First-principles data

formula  system  theory  remark  ionisation potential averaged over the two faces [eV]  electron affinity averaged over both surfaces [eV]  theoretical VBM–CBM gap (counting any surface states) [eV]
freestanding (001)-oriented antipolar Pbca ZrO2 thin film with a thickness of 6 cation layers  indexed on a 10.1 × 5.3 × 5.1 Å cell, in-plane lattice relaxed, with areas as cut, bare  r2SCAN+rVV10  not checked against measurements; the k-mesh can miss a band edge  6.97  3.11  3.9